{"formula": "S substituting for Ti at the (101) twin boundary in C54 TiSi2", "case": "1.24 solute atoms per nm², with a the shortest axis and c the longest", "xc": "DFT-PBEsol", "remark": "not checked against measurements", "segregation energy from the same sort of site in bulk TiSi2 (negative if bound) (most stable site) [eV]": -0.37}